{"compound": "AlI₃/Al₃Sc(111) adsorption system (Al/Sc-terminated, 4.3 N(CH₃)₂/nm² preadsorbed)", "system": "1.16 nm² surface supercell", "method": "rev-vdW-DF2", "remark": "an adsorbed state may be short-lived", "d_min(I–Sc), adsorbate I to surface Sc [Å]": 3.14, "r_max(Al–I), adsorbate-internal bonds [Å]": 2.58}
{"compound": "AlTi", "space_group": "P4/mmm", "system": "Br trapped at a vacancy of Ti", "method": "PBEsol on rescaled r²SCAN geometries", "remark": "not checked against measurements; run without spin, though r2SCAN would give the crystal moments", "log10 of the vacancy concentration per host atom required to trap 50% of the Br at 100 °C": -48.5, "log10 of the vacancy concentration per host atom required to trap 50% of the Br at 400 °C": -27.3, "log10 of the vacancy concentration per host atom required to trap 50% of the Br at 800 °C": -17.4}
{"compound": "CoSi₂", "space_group": "Fm3̄m", "system": "cleavage through a sheet of P on Si sites in the (111) plane, fluorite-type structure, 2.05 P per nm² (1 per 4 primitive surface cells), charge-neutral cell, cleaved between atomic planes 1.53 Å apart, Si-terminated on both sides", "method": "r²SCAN", "remark": "not checked against measurements", "relaxed ΔW_sep per P atom (bulk-to-surface E_seg, negative if embrittling) [eV]": -0.84, "relative change in relaxed work of separation with respect to the pure crystal [%]": -8.2, "relaxed cleavage energy (sum over both faces) [J/m2]": 3.08}
{"compound": "gas-phase ion-pair formation e⁻ + AlMe2(hmds) → AlMe(hmds)⁺ (rearranged) + CH3⁻ + e⁻", "system": "hmds: bis(trimethylsilyl)amido", "method": "B2GP-PLYP-D3(BJ)//ωB97X-D3(BJ)", "remark": "not checked against measurements", "thermodynamic energy threshold E_thr at 0 K [eV]": 8.92}
{"compound": "indium zinc oxide (amorphous, 1 In per 2 Zn)", "system": "Zn atom (bonded to 4 O; 2.87 Å from the defect) at an O vacancy (charge +2; the missing O was bonded to 1 In and 3 Zn; nearest metals Zn at 2.5 Å, In at 2.8 Å, Zn at 2.9 Å, Zn at 3.0 Å and Zn at 3.1 Å)", "method": "r²SCAN", "remark": "not checked against measurements; a learned potential made the glass; without the cell's charged background, about 0.2 eV higher per unit of positive charge; with the core hole its sign may differ", "Zn 1s BE shift (initial state only) vs. mean Zn BE of the defect-free film [eV]": 0.33, "Zn 1s binding energy shift without final-state effects, relative to the same atom in the absence of the defect [eV]": 0.30}
{"compound": "indium zinc oxide (amorphous, 1 In per 1 Zn)", "system": "Zn atom (bonded to 5 O; to 4 O without the defect; 2.51 Å from the defect) at interstitial H (charge -1; as a hydroxyl; nearest metals Zn at 2.5 Å, Zn at 2.5 Å, In at 2.6 Å, In at 2.9 Å and In at 3.1 Å)", "method": "LAK on r²SCAN geometries", "remark": "such values missed their lab check; a learned potential made the glass; it may ionize in a larger cell; metals trap two of the electrons, and in HSE06 such forms are almost never as stable as charge +1; includes a lasting rearrangement of the glass", "⁶⁷Zn NQCC (C_Q) [MHz]": -19.3}
{"compound": "unsaturated bond on a Ge atom bonded to three other Ge atoms, close to the interface of HfO₂ on Ge(001)", "system": "0.6 Å into the Ge from interface 1, the upper (001) face of Ge against HfO2, total charge 0, reaction: Ge-H → H in one of that atom's back bonds", "method": "HISS", "remark": "one path at one site in one model; the bonds that change differ from those named; the reactants have a lower arrangement; not checked against measurements", "activation energy of the forward reaction [eV]": 0.54, "ΔE = E_final − E_initial [eV]": 0.33}
{"compound": "antipolar o-ZrO₂ (Pbca) with 12.5% Al cation substitution compensated by 3.12% vacancies on the O sublattice", "system": "on a (001) polar-phase template at -2% epitaxial strain, in its own energetically favored orientation, one Zr₂₈Al₄O₆₂ quasirandom configuration", "method": "r²SCAN", "remark": "not checked against measurements", "calculated energy gap (counting any defect levels) [eV]": 3.94}
{"compound": "sodium- and aluminum-codoped wurtzite ZnO, with 8.33% and 8.33% of cation sites occupied, respectively", "system": "unstressed, one Zn₄₀Na₄Al₄O₄₈ SQS, uniform polarity inversion across the flat-layer hexagonal state", "method": "r²SCAN+rVV10", "saddle-point volume per cation site [Å^3]": 22.59, "(c/a)_TS": 1.329, "calculated energy gap (at the transition state) [eV]": 1.45}
{"compound": "bare W(110) surface", "system": "band of the Mo-O stretch of O bonded to Mo and two W (mixed with the symmetric W-O stretch of O bonded to Mo and two W; one mode per cell) at the reacting site after the step MoO2Cl2 → MoO2Cl* + Cl*, 1.1 nm² supercell", "method": "rev-vdW-DF2", "remark": "such values missed their lab check in r2SCAN+rVV10; the product may have lower forms", "harmonic vibrational wavenumber ν̃ [cm-1]": 526}
{"compound": "one nitrogen atom introduced into the amorphous Mo₂C structure", "system": "one supercell, lowest-energy site, neighbors Mo 2.11, Mo 2.12, Mo 2.16, Mo 2.20, Mo 2.26, Mo 2.35 Å", "method": "r²SCAN", "remark": "a most stable site has a host atom moved to another place, and a lower one may have been missed; a learned potential made the glass", "frequency of the lowest of three localized N vibrations with the host held fixed [cm-1]": 380, "N vibrational frequency (host atoms fixed, middle of three modes) [cm-1]": 464, "vibrational frequency ν_max of N (highest of 3 modes, fixed host) [cm-1]": 608}
{"compound": "AlN", "space_group": "P6₃mc", "system": "H on N's site at the threading edge (a-type) dislocation, Burgers vector 1/3⟨11-20⟩, line along [0001], glide plane (1-100), core structure: 4 ring, one defect per 10.0 Å of line", "method": "r²SCAN", "d_NN(H), bulk, q = +2 [Å]": 2.02, "Löwdin atomic charge on H in the bulk (q = +2) [e]": -0.23}